Calculated properties

* MnFe3Pd12 (P4/mmm): r2SCAN 3d-projected electron count per Mn site in the occupied bands 5.4, mean energy of the filled manganese 3d states measured from the Fermi level -2.87 eV, 3d-projected electron count per Fe site in the occupied bands 6.3, mean energy of the filled iron 3d states measured from the Fermi level -4.06 eV, 4d-projected electron count per Pd site in the occupied bands 9.3, mean energy of the filled palladium 4d states measured from the Fermi level -2.90 eV
* Ac2Fe2Ge2N (C2/m, monoclinic): r2SCAN magnitude of the Fe spin magnetic moment with spin-orbit coupling 2.52 Bohr magnetons